Formula & Space group & Theory & ΔE$_f$ [eV per atom] \\
\hline
TiMnBa$_2$O$_6$ & R$\bar{3}$m & r2SCAN+U & -2.96 \\